[DFT-r2SCAN] corundum (Al2O3), W interstitial (W_i), spin magnetic moments of 0 and 1 μB in charge states 0 and -1, respectively (remark: a lower electronic state was found; one charge is never the lowest (negative U); from an extrapolated curve; such values missed their lab check): reorganisation energy λ for q = -1, starting at the q = 0 equilibrium geometry = 2.44 eV
[DD-r2SCAN] 4H-SiC in P63mc, #186, H–Si defect pair (H_i–Si_C), at the k site of the C sublattice, magnetization 0 μB (charge state +1) and 1 μB (charge state 0), metastable geometry in charge state 0 (remark: one charge is never the lowest (negative U); such values missed their lab check): reorganisation energy λ for q = +1, starting at the q = 0 equilibrium geometry = 0.77 eV, Huang-Rhys parameter for charge state +1, from the relaxed geometry of charge state 0 = 8.3, accepting-mode phonon energy ħΩ for charge state +1, along the +1/0 configuration coordinate = 89 meV, reorganisation energy λ for q = 0, starting at the q = +1 equilibrium geometry = 0.58 eV, Huang-Rhys parameter for charge state 0, from the relaxed geometry of charge state +1 = 8.2, accepting-mode phonon energy ħΩ for charge state 0, along the +1/0 configuration coordinate = 66 meV
[DFT-HSE06] InGaZnO4 in P2/m, #10, F–F defect pair (F_i–F_i), cation-ordered cell, M = 0 μB at charge 0, M = 1 μB at charge -1, metastable structure in charge state 0 (remark: a lower electronic state was found; it has rearranged away from the named sites; one charge is never the lowest (negative U); from an extrapolated curve; such values missed their lab check): reorganisation energy λ for q = -1, starting at the q = 0 equilibrium geometry = 6.14 eV
[DFT-r2SCAN] w-AlN, vanadium replacing Al, spin magnetic moments of 1 and 2 μB in charge states +1 and 0, respectively (remark: such values missed their lab check): reorganisation energy λ for q = +1, starting at the q = 0 equilibrium geometry = 0.75 eV, Huang-Rhys parameter for charge state +1, from the relaxed geometry of charge state 0 = 8.3, accepting-mode phonon energy ħΩ for charge state +1, along the +1/0 configuration coordinate = 84 meV, reorganisation energy λ for q = 0, starting at the q = +1 equilibrium geometry = 0.76 eV, Huang-Rhys parameter for charge state 0, from the relaxed geometry of charge state +1 = 8.7, accepting-mode phonon energy ħΩ for charge state 0, along the +1/0 configuration coordinate = 80 meV
[DD-r2SCAN] ordered Hf0.5Zr0.5O2 in Pc, #7, vacancy–La defect pair (V_O–La_Zr), O site, CN = 1 Hf + 2 Zr, ⟨d⟩ = 2.11 Å, M = 1 μB (q = 0) and 0 μB (q = -1) (remark: such values missed their lab check): reorganisation energy λ for q = 0, starting at the q = -1 equilibrium geometry = 0.87 eV, Huang-Rhys parameter for charge state 0, from the relaxed geometry of charge state -1 = 21, accepting-mode phonon energy ħΩ for charge state 0, along the 0/-1 configuration coordinate = 33 meV, reorganisation energy λ for q = -1, starting at the q = 0 equilibrium geometry = 0.82 eV, Huang-Rhys parameter for charge state -1, from the relaxed geometry of charge state 0 = 20, accepting-mode phonon energy ħΩ for charge state -1, along the 0/-1 configuration coordinate = 32 meV
[HISS] cubic BAs in F-43m, vacancy of As, net spin 0 μB at charge +1 and 1 μB at charge 0 (remark: the same atoms are lower as another defect; such values missed their lab check): reorganisation energy λ for q = +1, starting at the q = 0 equilibrium geometry = 0.08 eV, Huang-Rhys parameter for charge state +1, from the relaxed geometry of charge state 0 = 2.5, accepting-mode phonon energy ħΩ for charge state +1, along the +1/0 configuration coordinate = 31 meV, reorganisation energy λ for q = 0, starting at the q = +1 equilibrium geometry = 0.07 eV, Huang-Rhys parameter for charge state 0, from the relaxed geometry of charge state +1 = 2.4, accepting-mode phonon energy ħΩ for charge state 0, along the +1/0 configuration coordinate = 31 meV
[DFT-HSE06] beta-Si3N4, H–O defect pair (H_i–O_N), N site with Si coordination number 3 and average bond distance 1.73 Å, supercell moment 0 μB for charge +2, 1 μB for charge +1 (remark: one charge is never the lowest (negative U); the pair isn't bound at some charges; such values missed their lab check): reorganisation energy λ for q = +2, starting at the q = +1 equilibrium geometry = 2.08 eV, Huang-Rhys parameter for charge state +2, from the relaxed geometry of charge state +1 = 36, accepting-mode phonon energy ħΩ for charge state +2, along the +2/+1 configuration coordinate = 55 meV, accepting-mode phonon energy ħΩ for charge state +1, along the +2/+1 configuration coordinate = 41 meV, emission FWHM at 0 K for hole capture in charge state +1 = 0.63 eV
[HISS] alpha-quartz SiO2 in P3221, #154, Zr–S defect pair (Zr_Si–S_O), total spin moment of 1 μB in the +3 charge state and 0 μB in the +2 charge state, with a metastable structure in the +3 charge state (remark: it has rearranged away from the named sites; an unsure charge correction; such values missed their lab check): reorganisation energy λ for q = +3, starting at the q = +2 equilibrium geometry = 1.23 eV, Huang-Rhys parameter for charge state +3, from the relaxed geometry of charge state +2 = 32, accepting-mode phonon energy ħΩ for charge state +3, along the +3/+2 configuration coordinate = 30 meV, reorganisation energy λ for q = +2, starting at the q = +3 equilibrium geometry = 1.43 eV, Huang-Rhys parameter for charge state +2, from the relaxed geometry of charge state +3 = 36, accepting-mode phonon energy ħΩ for charge state +2, along the +3/+2 configuration coordinate = 33 meV
[HISS] cubic Y2O3 in Ia-3, #206, Ni replacing Y (Ni_Y), Y site with O coordination number 6 and average bond distance 2.28 Å, supercell moment 1 μB for charge 0, 2 μB for charge -1 (remark: such values missed their lab check): reorganisation energy λ for q = 0, starting at the q = -1 equilibrium geometry = 1.18 eV, Huang-Rhys parameter for charge state 0, from the relaxed geometry of charge state -1 = 28, accepting-mode phonon energy ħΩ for charge state 0, along the 0/-1 configuration coordinate = 38 meV, reorganisation energy λ for q = -1, starting at the q = 0 equilibrium geometry = 1.64 eV, Huang-Rhys parameter for charge state -1, from the relaxed geometry of charge state 0 = 45, accepting-mode phonon energy ħΩ for charge state -1, along the 0/-1 configuration coordinate = 33 meV
[DFT-HSE06] beta-Ga2O3, vacancy–Al defect pair (V_O–Al_Ga), mean bond lengths 2.00 Å to the 6 O neighbours of the Ga site and 1.87 Å to the 3 Ga neighbours of the O site, net magnetization 1 μB at charge +1 and 0 μB at charge 0, metastable configuration of charge +1 (remark: one charge is never the lowest (negative U); the pair isn't bound at some charges; such values missed their lab check): reorganisation energy λ for q = +1, starting at the q = 0 equilibrium geometry = 1.26 eV, Huang-Rhys parameter for charge state +1, from the relaxed geometry of charge state 0 = 42, accepting-mode phonon energy ħΩ for charge state +1, along the +1/0 configuration coordinate = 25 meV, reorganisation energy λ for q = 0, starting at the q = +1 equilibrium geometry = 1.41 eV, Huang-Rhys parameter for charge state 0, from the relaxed geometry of charge state +1 = 39, accepting-mode phonon energy ħΩ for charge state 0, along the +1/0 configuration coordinate = 32 meV
[DFT-HSE06] diamond cubic Si in Fd-3m, Bi on Si's site next to Te on Si's site, net spin 1 μB at charge +2 and 0 μB at charge +1 (remark: one charge is never the lowest (negative U); it has rearranged away from the named sites; the pair isn't bound at some charges; such values missed their lab check): reorganisation energy λ for q = +2, starting at the q = +1 equilibrium geometry = 0.39 eV, reorganisation energy λ for q = +1, starting at the q = +2 equilibrium geometry = 0.49 eV
[HISS] monoclinic ZrO2, Cu replacing Zr (Cu_Zr), spin magnetic moments of 2 and 1 μB in charge states +1 and 0, respectively (remark: the same atoms are lower as another defect; such values missed their lab check): reorganisation energy λ for q = +1, starting at the q = 0 equilibrium geometry = 1.20 eV, Huang-Rhys parameter for charge state +1, from the relaxed geometry of charge state 0 = 34, accepting-mode phonon energy ħΩ for charge state +1, along the +1/0 configuration coordinate = 30 meV, reorganisation energy λ for q = 0, starting at the q = +1 equilibrium geometry = 1.17 eV, Huang-Rhys parameter for charge state 0, from the relaxed geometry of charge state +1 = 29, accepting-mode phonon energy ħΩ for charge state 0, along the +1/0 configuration coordinate = 34 meV
[DD-r2SCAN] rutile (TiO2), Ru replacing Ti (Ru_Ti), spin magnetic moments of 1 and 2 μB in charge states +3 and +2, respectively (remark: depends on the cell's size; from an extrapolated curve; such values missed their lab check): reorganisation energy λ for q = +3, starting at the q = +2 equilibrium geometry = 0.67 eV, Huang-Rhys parameter for charge state +3, from the relaxed geometry of charge state +2 = 15
[HISS] zinc-blende ZnSe, H interstitial (H_i), spin magnetic moments of 0 and 1 μB in charge states +1 and 0, respectively (remark: a lower electronic state was found; one charge is never the lowest (negative U); from an extrapolated curve; such values missed their lab check): reorganisation energy λ for q = 0, starting at the q = +1 equilibrium geometry = 1.17 eV
[HISS] ferroelectric orthorhombic HfO2, O self-interstitial (O_i), total spin moment of 0 μB in the +2 charge state and 1 μB in the +1 charge state, with a metastable structure in the +2 charge state (remark: a lower electronic state was found; one charge is never the lowest (negative U); such values missed their lab check): reorganisation energy λ for q = +2, starting at the q = +1 equilibrium geometry = 2.18 eV, reorganisation energy λ for q = +1, starting at the q = +2 equilibrium geometry = 4.97 eV
[DD-r2SCAN] A-type La2O3, Sb replacing La (Sb_La), total spin moment of 0 μB in the +2 charge state and 1 μB in the +1 charge state, with a metastable structure in the +2 charge state (remark: one charge is never the lowest (negative U); such values missed their lab check): reorganisation energy λ for q = +2, starting at the q = +1 equilibrium geometry = 1.34 eV, Huang-Rhys parameter for charge state +2, from the relaxed geometry of charge state +1 = 53, accepting-mode phonon energy ħΩ for charge state +2, along the +2/+1 configuration coordinate = 21 meV, reorganisation energy λ for q = +1, starting at the q = +2 equilibrium geometry = 1.84 eV, Huang-Rhys parameter for charge state +1, from the relaxed geometry of charge state +2 = 58, accepting-mode phonon energy ħΩ for charge state +1, along the +2/+1 configuration coordinate = 29 meV